orthorhombic Ca2STe3Th [Amm2] by HSE06 (remark: doubtful: it includes the strain energy of another functional's geometry) => energy of mixing from Ca2ThTe4 and Ca2ThS4 in the Cmmm structure 4.639 meV/atom